Cu7Ag (P-6m2) (+1.5% biaxial strain in the (10-10) plane) was studied in r2SCAN, where its D(E) averaged from about 0.2 eV below to about 0.2 eV above EF equals 0.326 states/eV per atom, its strain energy equals 2.900 meV per atom and its avg. in-plane stress (+ = tension) equals 2.501 GPa.

TiWPt2Al4 (Pmm2) (-3% biaxial strain in the (001) plane) was studied in r2SCAN, where its d_max from Pt to its first coordination shell equals 2.893 Å and its strain perpendicular to the (001) plane equals 2.640 %.

Within PBEsol, Sr2ScRuO6 (C2/m) is found to have an enthalpy of formation of -2.6 eV/atom.

AgPbI3 (Cmcm) was studied in r2SCAN, where its hole effective mass (harmonic mean over directions) equals 0.639 m0.

Within HISS, Cd3Be2STe4 (Cm) is found to have a calculated band gap Eg of 2.3 eV.

FeCoPCl (Pmm2) (on the lattice of FeCoPBr) was studied in rev-vdW-DF2, where its calculated band gap Eg equals 0.0 eV.

Pt2Al (Pmma) was studied in rMS-RPBEl, where its D(E) averaged from about 0.4 eV below to about 0.4 eV above EF equals 0.242 states/eV per atom.

Within PET-OMat-S (machine-learned potential), Cd4Pd2GaAl (P-6m2) is found to have a K0 of 85 GPa.

KCd2Ge2As3 (R-3m) was studied in r2SCAN, where its D(E) averaged from about 0.2 eV below to about 0.2 eV above EF equals 0.249 states/eV per atom.

Within PBEsol, Cs2TcFCl5 (I4mm) is found to have a K0 of 11 GPa.

CrMn2Co (Fm-3m) was studied in LDA (remark: doubtful), where its volume equals 11 Å3/atom.

Within MS0, Nb5Ir4Pd (P4/mmm) (+2% uniaxial strain along [001]) is found to have a D(E) averaged from about 0.2 eV below to about 0.2 eV above EF of 0.820 states/eV per atom.